Simulation summary

Compound & Case & Method & Remark & Result \\
\hline
reaction Co(CO)$_{4}$(g) + 2 SiH$_{3}$N(CH$_{3}$)$_{2}$(g) → CoSi$_{2}$(s) + 2 HN(CH$_{3}$)$_{2}$(g) + 4 CO(g) + 2 H$_{2}$(g) & - & r2SCAN+rVV10//rev-vdW-DF2 & this method missed its lab check, putting depositions too far uphill & electronic reaction energy 1.35 eV; reaction free energy with each gas at 1 bar (200 °C) -1.66 eV; reaction free energy with each gas at 1 bar (300 °C) -2.26 eV; reaction free energy with each gas at 1 bar (400 °C) -2.85 eV \\
Sc,Nb-codoped polar orthorhombic ZrO$_{2}$ (Pca2₁) with 12.5% Sc and 12.5% Nb on the cation sites & σ = 0, single SQS configuration, Zr$_{24}$Sc$_{4}$Nb$_{4}$O$_{64}$ & r²SCAN & not checked against measurements & Hill bulk modulus 183 GPa; Hill shear modulus 101 GPa \\
amorphous mixed oxide of indium, gallium and zinc in the atomic proportions 2:1:1 & Zn atom (bonded to 5 O at 1.95 to 2.44 Å), pristine, quenched model 2 & HSE06 on r2SCAN geometries & such values missed their lab check; a learned potential made the glass; the sign means little, as η is near 1 & quadrupole coupling C_Q of ⁶⁷Zn 26.8 MHz \\
NH$_{2}$NH* → NH$_{2}$* + NH* on Cu(111) & - & optB88-vdW//rev-vdW-DF2 & the same calculation in rev-vdW-DF2 missed its lab check & activation barrier from the adsorbed reactant 0.95 eV \\